Formula  System  Method  Remark  Result
the gas-phase reaction Ru(C2H5)Cp(CO)2 + SiH3NHSiH3 → Ru(N(SiH3)2)Cp(CO)2 + C2H6  second reactant: a molecular model of an imide bridge; surface modeled: silicon nitride  PW6B95-D3(BJ) on a saddle from the learned potential OrbMol-v2  not checked against measurements; DFT didn't confirm this saddle  saddle-point electronic energy relative to the reactant asymptote on the singlet PES (step 2 of 2) 178.6 kJ mol⁻¹
gas-phase reaction IrF₆ + CH₃SH → Ir(CH₃S)F₅ + HF  -  r²SCAN-D4 on a saddle from the learned potential OrbMol-v2  not checked against measurements; DFT didn't confirm this saddle; strong spin-orbit coupling is left out  transition-state electronic energy relative to the separated reactants (quartet path, step 1 of 2) -20.3 kJ/mol
gas-phase oxidative addition NbHCp2 + HI → NbH2Cp2I  -  PBE0-D3(BJ) on a saddle from the learned potential OrbMol-v2  not checked against measurements; DFT didn't confirm this saddle  triplet-path TS energy relative to the isolated reactants (electronic, no ZPE) 103.2 kJ mol⁻¹
gas-phase ligand exchange Ir(EtCp)(CO)2 + AlH3 → IrH(CO)2 + AlH2(EtCp)  -  PBE0-D3(BJ) on a saddle from the learned potential OrbMol-v2  not checked against measurements; DFT didn't confirm this saddle  saddle-point electronic energy relative to the reactant asymptote on the singlet PES (step 2 of 2) -62.5 kJ mol⁻¹
ZrF₄ + Si₂Cl₆ → Zr(SiCl₃)F₃ + SiCl₃F (silylation, gas phase)  -  PBE0-D3(BJ) on a saddle from the learned potential OrbMol-v2  not checked against measurements; DFT didn't confirm this saddle  singlet transition-state energy without ZPE relative to the free reactants 154.0 kJ mol⁻¹
the gas-phase abstraction Ru(CH3)Cp(CO)2 + O → Ru(CH2)Cp(CO)2 + OH  -  ωB97M-V on a saddle from the learned potential OrbMol-v2  not checked against measurements; DFT didn't confirm this saddle  E(TS2) − E(separated reactants), triplet path, step 2 of 2 -12.1 kJ mol⁻¹
gas-phase ligand exchange Mo(CH2CHCH2)Cp(CO)2 + SiH2I2 → MoCpI(CO)2 + SiH2ICH2CHCH2  -  PW6B95-D3(BJ) on a saddle from the learned potential OrbMol-v2  not checked against measurements; DFT didn't confirm this saddle  singlet transition-state energy without ZPE relative to the free reactants 100.3 kJ mol⁻¹
the gas-phase ligand exchange Ni(CH2CHCH2)Cp + Al(N(CH3)2)3 → Ni(N(CH3)2)Cp + Al(CH2CHCH2)(N(CH3)2)2  -  PBE0-D3(BJ) on a saddle from the learned potential OrbMol-v2  not checked against measurements; DFT didn't confirm this saddle  saddle-point electronic energy relative to the reactant asymptote on the singlet PES (step 1 of 2) -3.8 kJ mol⁻¹